Calculated properties

| formula | symmetry | theory | conduction-band effective mass [m₀] |
|---|---|---|---|
| Ag2PoI4 | #87 | r2SCAN+rVV10 | 0.84 |
| Zn2SiO4 phase III | - | r2SCAN | 0.38 |
| Tl2GaAlS4 | #82 | r2SCAN+rVV10 | 0.43 |
| CaCuSb | #194 | HSE06 + spin-orbit coupling | 0.45 |
| Na2Mn(NH2)4 | P21/c | r2SCAN | 0.46 |
| MgNiPuO6 | #15 | r2SCAN+U | 3.90 |
| monoclinic BaCO3 | - | r2SCAN | 1.40 |
| Pr6CoBr10 | #2 | r2SCAN+rVV10 | 30.00 |
| C6H16Cu2F4N2O6P2 | #14 | r2SCAN+rVV10 | 22.00 |
| KBa2AcO4 | #10 | r2SCAN | 0.58 |
| RbKV2O6 | #15 | r2SCAN | 5.60 |
| C24H14N2 | #4 | r2SCAN+rVV10 | 8.20 |
| MnFeSbO6 | P42nm | r2SCAN+U | 3.50 |
| Y5Os2O12 | #12 | r2SCAN | 8.90 |
| Y3PdO6 | R-3 | r2SCAN | 12.00 |
| Li2NH | #62 | r2SCAN | 0.58 |